Calculated properties

crystal & space group & system & experiment & method & result \\
\hline
ordered Sn0.5Ge0.5O2 & #65 & - & - & r²SCAN & hole mass (harmonic mean over directions) 1.369 m_e \\
ordered Mg0.5Zn0.5S0.5Se0.5 & #25 & +0.8% biaxial strain in the (010) plane & - & PBE & hole mass (harmonic mean over directions) 0.424 m_e; energy relative to the unstrained cell 0.819 meV/atom; mean in-plane stress, positive in tension 0.797 GPa \\
FIPb & #129 & - & - & rev-vdW-DF2 & hole mass (harmonic mean over directions) 0.804 m_e \\
cubic AsB & - & +2.4% biaxial strain in the (001) plane, other dimensions held & - & GFN1-xTB (tight binding) & hole mass (harmonic mean over directions) 0.195 m_e; energy relative to the unstrained cell 16.78 meV/atom; mean in-plane stress, positive in tension 8.070 GPa \\
MgO & - & +1.6% uniaxial strain along [001], other dimensions held & - & LAK & hole mass (harmonic mean over directions) 0.913 m_e; energy relative to the unstrained cell 1.955 meV/atom; uniaxial stress, positive in tension 4.554 GPa \\
ordered Zr0.25Ti0.75NiSn & #215 & - & Zr0.25Ti0.75NiSn (alloy, half-Heusler, F-43m): shear modulus = 70.2 GPa (isotropic polycrystal, printed as c44, RUS), Young's modulus = 178.2 GPa (polycrystal, hot-pressed, RUS), Poisson's ratio = 0.268 (polycrystal, RUS) & PBEsol & hole mass (harmonic mean over directions) 0.852 m_e; shear modulus (Hill average) 74.45 GPa; Young's modulus (Hill average) 188.9 GPa; highest zone-centre vibration of the computed cell 263.4 cm⁻¹; energy of mixing from TiNiSn and ZrNiSn in the F-43m structure 14.07 meV/atom; Poisson's ratio (Hill average) 0.269 \\
CdGeP2 & #122 & on the lattice of ZnGeP2 & - & PBE & hole mass (harmonic mean over directions) 0.213 m_e \\
zinc-blende InP & F-43m & -2.4% uniaxial strain along [111] & unstrained InP (F-43m): hole mass = 0.56 m_e (300 K) & PBE & hole mass (harmonic mean over directions) 0.110 m_e; energy relative to the unstrained cell 4.882 meV/atom; uniaxial stress, positive in tension -2.439 GPa \\